thiospinel CuTi2S4 [Fd-3m] / r2SCAN meta-GGA / single-crystal elastic constant C11: 145 GPa / single-crystal elastic constant C12: 77.0 GPa / single-crystal elastic constant C44: 46.1 GPa
Nd₃NiGa₁₀ [Pmmm] / r2SCAN meta-GGA / single-crystal elastic constant C44: 58.1 GPa / single-crystal elastic constant C55: 63.5 GPa / single-crystal elastic constant C66: 53.5 GPa
Pb2Mn2CrO9 [P-1] / r²SCAN+U / single-crystal elastic constant C45: -4.5 GPa / single-crystal elastic constant C46: 3.6 GPa / single-crystal elastic constant C56: 2.4 GPa
Y4Al2O [I4/mmm] / r2SCAN meta-GGA / single-crystal elastic constant C11: 153 GPa / single-crystal elastic constant C12: 43.5 GPa / single-crystal elastic constant C13: 33.4 GPa / single-crystal elastic constant C33: 118 GPa / single-crystal elastic constant C44: 27.1 GPa / single-crystal elastic constant C66: 60.5 GPa
Mn₃FeP₄ [Pm] / r2SCAN meta-GGA / single-crystal elastic constant C11: 322 GPa / single-crystal elastic constant C12: 46.3 GPa / single-crystal elastic constant C13: 58.3 GPa / single-crystal elastic constant C22: 224 GPa / single-crystal elastic constant C23: 62.5 GPa / single-crystal elastic constant C33: 282 GPa
V₆Al₂Sn [C2/m] / r2SCAN meta-GGA / single-crystal elastic constant C11: 245 GPa / single-crystal elastic constant C12: 93.5 GPa / single-crystal elastic constant C13: 51.9 GPa / single-crystal elastic constant C22: 136 GPa / single-crystal elastic constant C23: 74.2 GPa / single-crystal elastic constant C33: 206 GPa
C₁₄H₁₄N₄O₆ [P-1] / r²SCAN+rVV10 / single-crystal elastic constant C24: 1.6 GPa / single-crystal elastic constant C25: 6.4 GPa / single-crystal elastic constant C26: 4.4 GPa / single-crystal elastic constant C34: -1.2 GPa / single-crystal elastic constant C35: -0.1 GPa / single-crystal elastic constant C36: 0.1 GPa
DyBCO (DyBCO) / r2SCAN meta-GGA / single-crystal elastic constant C44: 58.7 GPa / single-crystal elastic constant C55: 47.9 GPa / single-crystal elastic constant C66: 97.5 GPa
Zr₄TiIn₅ [P4/mmm] / r2SCAN meta-GGA / single-crystal elastic constant C11: 174 GPa / single-crystal elastic constant C12: 49.8 GPa / single-crystal elastic constant C13: 74.2 GPa / single-crystal elastic constant C33: 144 GPa / single-crystal elastic constant C44: 80.5 GPa / single-crystal elastic constant C66: 32.6 GPa
Ba₂Au₄Ge₃Si [P-4m2] / r2SCAN meta-GGA / single-crystal elastic constant C11: 120 GPa / single-crystal elastic constant C12: 45.7 GPa / single-crystal elastic constant C13: 58.8 GPa / single-crystal elastic constant C33: 113 GPa / single-crystal elastic constant C44: 41.5 GPa / single-crystal elastic constant C66: 26.4 GPa
Ti₃Si [I-4] / r2SCAN meta-GGA / single-crystal elastic constant C16: 12.4 GPa
AlOF [P21/c] / r2SCAN meta-GGA / single-crystal elastic constant C44: 40.2 GPa / single-crystal elastic constant C55: 50.1 GPa / single-crystal elastic constant C66: 115 GPa / single-crystal elastic constant C15: 43.0 GPa / single-crystal elastic constant C25: 38.8 GPa / single-crystal elastic constant C35: 35.1 GPa
TmRhIn [P-62m] / r2SCAN meta-GGA / single-crystal elastic constant C11: 153 GPa / single-crystal elastic constant C12: 104 GPa / single-crystal elastic constant C13: 93.5 GPa / single-crystal elastic constant C33: 129 GPa / single-crystal elastic constant C44: 48.6 GPa
Sc₆Ge₂SeS₃ [C2/m] / r2SCAN meta-GGA / single-crystal elastic constant C11: 196 GPa / single-crystal elastic constant C12: 37.8 GPa / single-crystal elastic constant C13: 36.0 GPa / single-crystal elastic constant C22: 163 GPa / single-crystal elastic constant C23: 68.8 GPa / single-crystal elastic constant C33: 165 GPa
TiTa₄B₆ [Cmmm] / r2SCAN meta-GGA / single-crystal elastic constant C44: 254 GPa / single-crystal elastic constant C55: 273 GPa / single-crystal elastic constant C66: 230 GPa
CaZr₄Se₈ [R-3m] / r²SCAN+rVV10 / single-crystal elastic constant C11: 118 GPa / single-crystal elastic constant C12: 27.2 GPa / single-crystal elastic constant C13: 20.7 GPa / single-crystal elastic constant C33: 47.8 GPa / single-crystal elastic constant C44: 23.9 GPa / single-crystal elastic constant C14: -9.2 GPa
Cu₄Zn₃Al₂ [P-3m1] / r2SCAN meta-GGA / single-crystal elastic constant C11: 252 GPa / single-crystal elastic constant C12: 93.3 GPa / single-crystal elastic constant C13: 54.4 GPa / single-crystal elastic constant C33: 277 GPa / single-crystal elastic constant C44: 45.6 GPa / single-crystal elastic constant C14: -46.8 GPa
ThOs₂Ge₂ [I4/mmm] / r2SCAN meta-GGA / single-crystal elastic constant C11: 280 GPa / single-crystal elastic constant C12: 138 GPa / single-crystal elastic constant C13: 123 GPa / single-crystal elastic constant C33: 278 GPa / single-crystal elastic constant C44: 82.7 GPa / single-crystal elastic constant C66: 106 GPa
Y6As2Te3Se [C2/m] / r²SCAN+rVV10 / single-crystal elastic constant C46: -10.6 GPa
MnP-type platinum silicide / r2SCAN meta-GGA / single-crystal elastic constant C11: 281 GPa / single-crystal elastic constant C12: 138 GPa / single-crystal elastic constant C13: 127 GPa / single-crystal elastic constant C22: 269 GPa / single-crystal elastic constant C23: 156 GPa / single-crystal elastic constant C33: 309 GPa
AuTa₂Se₆ [C2/m] / r²SCAN+rVV10 / single-crystal elastic constant C46: -4.5 GPa
MnPd3Al2 [P4/mmm] / r2SCAN meta-GGA / single-crystal elastic constant C11: 179 GPa / single-crystal elastic constant C12: 141 GPa / single-crystal elastic constant C13: 134 GPa / single-crystal elastic constant C33: 202 GPa / single-crystal elastic constant C44: 93.3 GPa / single-crystal elastic constant C66: 79.5 GPa
CoRuTe4 [P21/c] / r2SCAN meta-GGA / single-crystal elastic constant C46: -4.9 GPa
Ti₄Co₂Al₅ [P2/m] / r2SCAN meta-GGA / single-crystal elastic constant C46: 4.3 GPa
Ag₂Ni₂TeO₆ [C2/m] / r²SCAN+U (remark: elastically unstable) / single-crystal elastic constant C46: 5.5 GPa
Ca2NiRhGe4 [Amm2] / r2SCAN meta-GGA / single-crystal elastic constant C44: 24.5 GPa / single-crystal elastic constant C55: 31.7 GPa / single-crystal elastic constant C66: 66.8 GPa
W₄FeIr₅ [P4/mmm] / r2SCAN meta-GGA / single-crystal elastic constant C11: 673 GPa / single-crystal elastic constant C12: 106 GPa / single-crystal elastic constant C13: 230 GPa / single-crystal elastic constant C33: 544 GPa / single-crystal elastic constant C44: 227 GPa / single-crystal elastic constant C66: 107 GPa
olivine-type NaTbGeO₄ / r2SCAN meta-GGA / single-crystal elastic constant C11: 164 GPa / single-crystal elastic constant C12: 64.5 GPa / single-crystal elastic constant C13: 69.3 GPa / single-crystal elastic constant C22: 154 GPa / single-crystal elastic constant C23: 59.3 GPa / single-crystal elastic constant C33: 161 GPa
Zr₂TiNbO [P4/mmm] / r2SCAN meta-GGA / single-crystal elastic constant C11: 233 GPa / single-crystal elastic constant C12: 95.7 GPa / single-crystal elastic constant C13: 115 GPa / single-crystal elastic constant C33: 271 GPa / single-crystal elastic constant C44: 73.6 GPa / single-crystal elastic constant C66: 60.7 GPa
Cu₂WTe₄ [P-42m] / r²SCAN+rVV10 / single-crystal elastic constant C11: 69.0 GPa / single-crystal elastic constant C12: 15.9 GPa / single-crystal elastic constant C13: 10.3 GPa / single-crystal elastic constant C33: 31.3 GPa / single-crystal elastic constant C44: 9.8 GPa / single-crystal elastic constant C66: 22.1 GPa
C₁₅H₉BrCl₂O [P-1] / r²SCAN+rVV10 / single-crystal elastic constant C45: 1.4 GPa / single-crystal elastic constant C46: -1.0 GPa / single-crystal elastic constant C56: -1.8 GPa
CuInTiS₃ [P2₁/m] / r2SCAN meta-GGA / single-crystal elastic constant C11: 45.2 GPa / single-crystal elastic constant C12: 20.4 GPa / single-crystal elastic constant C13: 28.4 GPa / single-crystal elastic constant C22: 109 GPa / single-crystal elastic constant C23: 23.6 GPa / single-crystal elastic constant C33: 74.2 GPa